Relaxed structures from a DFT study of P on In's site near the interface of Al2O3 on In-terminated InP(001)

They can include metastable forms and reference structures, such as a clean host or a free molecule. Learned potentials proposed many of the starting structures, and made any amorphous part.

A periodic cell (Al116H4In111O196P97, charge +1, net moment 1 μB), relaxed in HSE06:
524
Lattice="11.8136 11.8136 0 -11.8136 11.8136 0 0.3338 0.4991 31.6408" pbc="T T T"
In -5.378 5.708 0.015
In -5.383 17.525 0.015
O -3.954 10.81 0.107
O 7.878 10.825 0.103
In -11.3 11.945 0.072
In 0.514 11.938 0.083
In -2.831 3.055 0.15
In 2.754 3.322 0.232
In -0.323 6.306 0.179
In -2.838 14.874 0.158
In 2.743 15.131 0.236
In -0.327 18.123 0.176
In -5.748 11.835 0.44
In 6.072 11.835 0.431
In -2.902 9.215 0.903
In 8.916 9.221 0.9
In -8.881 9.09 0.981
In 2.933 9.086 0.982
P 4.514 4.749 1.569
P 4.513 16.558 1.564
P -1.531 4.646 1.7
P -4.405 13.581 1.706
P 7.412 13.582 1.701
P -1.534 16.464 1.701
P 1.54 1.714 1.815
P 1.356 7.42 1.849
P -4.502 7.475 1.78
P 7.312 7.48 1.773
P 1.536 13.525 1.825
P 1.357 19.235 1.845
P -1.187 10.763 1.863
P 10.633 10.767 1.86
P -7.273 10.629 2.048
P 4.542 10.631 2.039
In -5.922 15.077 3.148
In 5.893 15.076 3.146
In 0.002 3.193 3.182
In 3.054 6.074 3.221
In -2.856 12.113 3.206
In 8.96 12.113 3.201
In -0.004 15.008 3.184
In 3.052 17.886 3.217
In -2.971 6.085 3.26
In 0.035 9.109 3.319
In -2.974 17.903 3.258
In 0.036 20.923 3.317
In -5.846 8.982 3.368
In 5.968 8.984 3.361
In -8.851 12.141 3.381
In 2.966 12.139 3.382
P -1.457 1.773 4.744
P -4.444 4.636 4.741
P 1.531 4.624 4.684
P -1.464 7.582 4.72
P -4.329 10.569 4.687
P 7.487 10.568 4.68
P -7.292 13.592 4.745
P -1.459 13.588 4.747
P 4.523 13.591 4.743
P 1.527 16.438 4.683
P -4.444 16.453 4.741
P -1.466 19.397 4.716
P -7.406 7.583 4.783
P 4.412 7.587 4.781
P -10.277 10.564 4.793
P 1.538 10.563 4.794
In 0.012 0.252 6.19
In -2.944 3.197 6.223
In 2.987 3.192 6.213
In -5.886 6.122 6.224
In 0.06 6.124 6.163
In 5.929 6.126 6.224
In -2.905 9.088 6.2
In 8.907 9.088 6.196
In -5.833 12.039 6.168
In 5.982 12.034 6.161
In 0.013 12.067 6.19
In -2.946 15.015 6.224
In 2.984 15.004 6.208
In 0.054 17.937 6.161
In -8.828 9.097 6.266
In 2.991 9.099 6.265
P 1.504 1.713 7.678
P -1.434 4.672 7.666
P 4.449 4.664 7.702
P -4.405 7.628 7.674
P 1.499 7.605 7.69
P 7.41 7.629 7.677
P -7.325 10.589 7.683
P -1.447 10.576 7.678
P 4.495 10.588 7.683
P 10.364 10.574 7.675
P -4.398 13.514 7.697
P 1.505 13.525 7.679
P 7.414 13.506 7.69
P -1.44 16.49 7.672
P 4.446 16.471 7.698
P 1.49 19.417 7.689
In 0.028 3.191 9.15
In -2.913 6.15 9.128
In 0.02 9.095 9.144
In -8.835 12.048 9.144
In 2.99 12.053 9.144
In 0.022 15.001 9.148
In 5.928 14.988 9.147
In -2.914 17.971 9.139
In 0.008 20.903 9.145
In 2.981 6.142 9.163
In -5.878 9.095 9.159
In 5.943 9.098 9.166
In -2.92 12.038 9.163
In 8.892 12.037 9.16
In -5.88 15.001 9.154
In 2.972 17.947 9.156
P 1.485 4.69 10.638
P -1.44 7.608 10.625
P 4.47 7.602 10.644
P -4.404 10.567 10.643
P 1.489 10.585 10.614
P 7.419 10.564 10.649
P -7.37 13.537 10.627
P -1.444 13.52 10.642
P 4.445 13.535 10.638
P 10.367 13.525 10.631
P -4.4 16.5 10.619
P 1.481 16.492 10.634
P 7.418 16.482 10.596
P -1.447 19.425 10.648
P 4.462 19.409 10.627
P 1.473 22.394 10.613
In 2.925 20.869 12.035
In 2.964 3.208 12.077
In 5.964 6.149 12.135
In 0.02 6.153 12.138
In -2.936 9.057 12.084
In 2.943 9.076 12.051
In 8.885 9.075 12.117
In 0.028 12.045 12.129
In 11.816 12.04 12.121
In -5.881 12.072 12.085
In 5.959 12.084 12.092
In -2.92 15.029 12.076
In 2.953 15.017 12.09
In 8.899 15.034 12.076
In 5.95 17.929 12.099
In 0.023 17.954 12.138
P -7.402 10.537 13.452
P 4.436 10.556 13.469
P 1.449 1.791 13.561
P -1.458 4.667 13.613
P 4.45 4.658 13.591
P -4.347 7.544 13.587
P 1.481 7.662 13.615
P -1.476 10.527 13.564
P 10.328 10.554 13.608
P -4.4 13.581 13.555
P 1.459 13.591 13.599
P 7.435 13.587 13.56
P -1.453 16.459 13.619
P 4.452 16.46 13.573
P 1.489 19.447 13.617
P 7.469 7.581 13.653
In -5.871 9.102 14.884
In -8.904 12.004 14.852
In 3.007 12.067 14.909
In 2.961 6.143 15.026
In 5.967 9.191 14.951
In -2.961 12.029 14.979
In 8.888 12.11 15.046
In 2.968 17.918 15.036
In -0.026 3.208 15.135
In -0.085 9.047 15.117
In -5.867 15.023 15.062
In 5.92 14.997 15.064
In -0.075 20.839 15.104
In -2.896 6.09 15.165
In -0.035 15.008 15.166
In -2.838 17.919 15.168
P -4.68 10.761 16.343
P 4.572 7.606 16.417
P 1.365 10.765 16.375
P 4.621 13.286 16.448
P -7.395 13.388 16.385
P 4.572 19.386 16.421
P 1.362 22.542 16.387
P 7.253 10.781 16.459
P 1.442 4.788 16.563
P -1.5 13.406 16.61
P 10.37 13.484 16.631
P 7.393 16.407 16.634
P 1.53 16.492 16.589
P -1.411 7.521 16.741
P -4.4 16.431 16.672
P -1.32 19.273 16.752
In 2.919 9.125 17.431
In 2.977 20.958 17.444
In 8.794 9.127 17.518
In -3.131 9.197 17.516
In 2.911 3.097 17.662
In 3.015 14.73 17.662
In -3.402 14.447 17.944
In -5.527 6.455 17.968
In 6.255 6.489 17.971
P -6.347 12.321 18.1
In 8.797 14.811 18.149
In 0.285 0.477 18.151
In 0.269 12.269 18.178
O -5.099 13.155 18.327
O 1.462 7.951 18.367
O 1.502 19.797 18.371
In 0.341 6.225 18.469
In 6.023 12.17 18.457
In 0.565 17.984 18.486
O -4.569 8.132 18.604
O 7.273 8.13 18.591
O 1.506 2.03 18.798
O 1.447 13.856 18.785
O 7.746 13.222 19.137
O -7.424 15.157 19.116
O 4.383 15.129 19.162
H -2.222 4.055 19.263
O 2.677 10.132 19.301
O -9.154 10.198 19.293
O 8.614 10.235 19.338
O -3.238 10.256 19.373
O -7.295 12.436 19.436
H -3.004 14.174 19.636
O 3.382 5.992 19.66
Al 1.305 9.005 19.749
O 3.296 17.789 19.69
O 5.625 10.267 19.808
O 4.29 12.494 19.751
Al 1.31 20.846 19.754
O 0.684 4.597 19.891
Al 7.127 9.31 19.916
O 0.629 16.405 19.93
Al 4.595 4.834 19.997
Al -4.729 9.272 19.97
O -0.397 9.352 20.018
Al 4.531 16.63 20.01
O -5.749 17.645 19.962
O 6.004 17.632 19.954
O -0.397 21.17 20.006
O -6.305 9.969 20.111
O -0.344 11.804 20.092
O 11.495 11.801 20.06
Al 1.104 2.921 20.257
Al -1.745 10.636 20.325
Al -7.817 10.735 20.337
Al 10.078 10.65 20.313
Al 3.961 10.844 20.32
Al 1.078 14.733 20.261
O -0.148 6.932 20.608
O -0.1 18.763 20.626
Al -7.287 14.098 20.651
Al 4.342 14.039 20.751
O -5.408 14.117 20.908
O -0.433 2.472 21.005
Al 7.925 13.229 20.951
Al 3.049 6.793 21.132
O 2.232 8.31 21.097
O 6.213 13.983 21.12
O -0.44 14.295 21.057
O 2.255 20.164 21.101
O 2.605 2.909 21.221
Al -3.786 13.344 21.169
O 2.554 14.739 21.237
Al 3.05 18.63 21.164
O 9.493 12.259 21.322
Al 0.396 5.486 21.378
O -4.611 8.15 21.393
O 7.123 8.238 21.378
O -2.321 12.281 21.365
Al 0.413 17.324 21.416
Al -5.645 6.692 21.532
Al 6.173 6.721 21.538
Al -0.87 8.339 21.511
Al -0.873 20.152 21.495
O -2.27 9.551 21.625
O -7.042 15.783 21.559
O 4.707 15.812 21.59
O -2.283 21.351 21.589
O 8.497 14.864 21.685
Al -0.466 12.61 21.814
Al 11.329 12.602 21.764
O -3.259 14.936 21.912
O 3.152 10.635 21.979
O -8.706 10.667 21.967
Al -1.598 3.253 22.129
O 2.069 5.627 22.105
O 4.504 6.884 22.125
O 7.274 11.951 22.134
O -7.467 12.871 22.072
Al -5.141 15.498 22.13
Al 6.651 15.47 22.124
O 4.51 18.698 22.142
O -4.53 11.993 22.16
Al -1.525 15.099 22.243
O 2.073 17.462 22.151
O 4.243 12.962 22.343
O -0.932 4.883 22.394
O -10.609 12.741 22.506
O -0.892 16.729 22.457
O 6.878 17.227 22.549
Al 3.017 4.061 22.578
O -1.957 7.385 22.65
Al 2.138 9.242 22.622
O 1.211 12.705 22.563
Al 3.022 15.88 22.603
O -4.934 17.254 22.552
O -1.984 19.2 22.629
Al 2.116 21.073 22.644
Al -3.364 8.535 22.691
Al 8.439 8.566 22.674
O 0.323 9.043 22.686
O 0.303 20.857 22.678
Al 5.919 12.867 22.813
Al -8.971 12.202 22.867
Al -5.92 12.748 22.885
Al -2.868 11.481 23.037
Al 8.923 11.512 22.999
Al 2.825 12.115 23.003
O -0.99 11.445 23.207
O 10.826 11.454 23.18
O -0.885 2.306 23.449
O -0.849 14.095 23.507
O -5.415 14.39 23.5
O 6.464 14.465 23.566
O 1.567 3.715 23.747
Al -1.606 6.01 23.658
Al -1.61 17.87 23.691
O 4.115 4.728 23.838
O 2.865 8.086 23.775
O 8.514 9.975 23.849
O 1.576 15.523 23.779
O 2.859 19.904 23.781
Al 0.953 2.046 23.91
O -3.315 9.958 23.865
O 4.108 16.546 23.877
Al 3.788 6.545 23.959
O -4.231 7.68 24.04
O 7.571 7.702 24.018
Al -0.059 10.208 23.986
Al 1.014 13.829 23.991
Al 3.784 18.36 23.975
Al -0.082 22.022 23.98
Al -4.631 5.993 24.246
O 1.77 10.316 24.23
O -3.027 12.903 24.167
O 8.791 12.911 24.151
Al -4.63 17.827 24.251
O 1.73 22.106 24.251
O -2.925 5.177 24.446
O -8.94 13.05 24.426
O -2.925 17.017 24.468
O -0.133 6.343 24.6
O -5.711 12.204 24.607
O 6.113 12.229 24.584
O 2.753 13.026 24.552
O -0.128 18.184 24.623
Al -4.538 13.539 24.78
Al 7.287 13.534 24.792
Al 1.141 5.09 24.865
O 5.282 6.816 24.858
Al 1.141 16.911 24.878
O 5.277 18.634 24.869
Al -1.57 13.444 25.142
Al 10.243 13.45 25.109
Al 2.378 8.951 25.243
Al -3.672 8.934 25.302
Al 8.146 8.957 25.287
Al 2.362 20.76 25.254
O 0.235 1.398 25.379
O 2.588 5.927 25.365
O -0.842 9.56 25.418
O 0.219 13.22 25.445
Al -6.835 16.378 25.38
Al 4.99 16.373 25.399
O -5.088 16.533 25.374
O 6.735 16.559 25.419
O 2.578 17.756 25.392
O -0.857 21.376 25.419
O -5.484 9.548 25.596
O 6.332 9.561 25.587
O -2.39 7.58 25.763
O -2.4 19.397 25.75
Al -3.345 4.123 25.906
Al -0.479 7.756 25.88
Al -3.351 15.939 25.91
Al -0.48 19.581 25.897
O -1.639 3.315 25.981
Al -8.137 13.2 26.021
O -1.655 15.127 26.004
Al -6.437 8.144 26.062
Al 5.387 8.153 26.05
Al -5.761 11.211 26.099
Al 6.052 11.239 26.064
Al 3.659 13.208 26.075
O -7.24 14.778 26.112
O 4.567 14.78 26.137
O -4.04 14.3 26.222
O 7.792 14.3 26.233
O 1.007 4.277 26.443
O 1.221 8.302 26.372
O 3.707 8.732 26.353
O 1.212 20.122 26.398
O 3.698 20.545 26.362
O -2.122 12.273 26.512
O 9.706 12.283 26.494
O 1.001 16.093 26.459
O -7.272 11.817 26.739
O 4.544 11.817 26.747
O -3.25 9.716 26.896
O 8.565 9.725 26.889
Al -1.571 10.511 26.896
Al 10.241 10.521 26.888
Al 0.724 0.97 26.979
O 4.468 5.322 27.004
Al 0.727 12.78 27.029
O 4.468 17.136 27.021
Al 2.588 5.08 27.135
Al -0.428 3.595 27.246
O -0.738 6.533 27.209
Al -2.502 6.638 27.246
O 6.537 7.443 27.242
Al 2.588 16.896 27.151
O -0.756 18.351 27.216
Al -2.519 18.459 27.239
O 0.223 22.989 27.242
O -5.276 7.446 27.256
O 0.219 11.167 27.259
O -9.445 13.249 27.253
O 2.366 13.246 27.321
Al -0.43 15.398 27.257
O -3.191 5.046 27.443
O -4.909 12.083 27.423
O 6.911 12.086 27.411
O -3.22 16.871 27.439
Al -3.426 13.104 27.603
Al 8.397 13.107 27.595
Al 2.578 8.081 27.745
Al 2.572 19.893 27.754
Al -7.033 15.455 27.879
Al 4.782 15.457 27.897
O -0.29 1.993 28.032
O 1.908 6.42 28.1
O -0.302 13.804 28.064
O 1.902 18.233 28.117
O 3.04 3.783 28.344
Al 5.528 6.325 28.268
Al -4.17 8.851 28.256
Al 7.647 8.867 28.251
Al 5.529 18.137 28.277
O -1.019 9.421 28.426
O 3.044 15.603 28.374
O -1.017 21.241 28.418
O 4.134 7.543 28.537
Al -6.458 12.179 28.54
Al 5.367 12.175 28.537
O 4.133 19.357 28.544
Al 0.259 6.134 28.569
O -5.733 9.679 28.626
O 6.08 9.675 28.627
O -6.959 13.891 28.617
O 4.862 13.89 28.631
O -5.694 16.44 28.639
O 6.132 16.44 28.647
Al 0.249 17.945 28.569
O -2.986 7.469 28.665
O -3.301 14.503 28.741
O -2.992 19.295 28.659
O -0.149 4.429 28.821
O 1.986 9.524 28.848
Al 0.39 10.36 28.788
O 8.532 14.498 28.75
O -0.161 16.241 28.83
Al 0.394 22.181 28.772
Al -8.781 13.735 28.905
Al -3.969 16.075 28.915
Al 7.857 16.071 28.915
O 1.983 21.339 28.853
O 9.202 12.141 29.041
Al 3.046 13.738 28.951
O -2.63 12.145 29.061
O -8.157 11.949 29.313
O 3.676 11.946 29.338
Al -1.168 13.03 29.437
Al 10.66 13.038 29.413
Al 5.158 8.549 29.566
Al -6.657 8.554 29.567
Al -1.818 8.398 29.68
O 8.471 9.555 29.749
Al -1.815 20.217 29.674
O -0.341 7.113 29.821
O -3.348 9.546 29.752
O -0.351 18.926 29.82
O -5.724 7.088 29.945
O 6.088 7.082 29.939
O -0.04 11.703 29.916
O -0.029 23.525 29.901
Al -8.806 10.508 29.959
Al 3.013 10.502 29.961
Al -3.804 11.205 29.99
Al 8.03 11.217 29.986
O -5.4 12.031 30.029
O 6.433 12.034 30.021
O 1.719 2.146 30.12
O 1.712 13.957 30.147
Al 0.56 3.492 30.178
Al 0.548 15.301 30.187
O -3.718 4.827 30.628
O -3.728 16.639 30.629
O -0.921 2.494 30.717
O -7.656 9.381 30.705
O 4.155 9.368 30.706
O -0.934 14.306 30.732
H -7.551 14.861 30.849
H 4.247 14.839 30.858
O 1.274 4.731 31.204
O 1.264 16.541 31.211
O -1.464 8.432 31.432
O -9.702 10.845 31.424
O 2.106 10.833 31.421
O -1.461 20.254 31.428
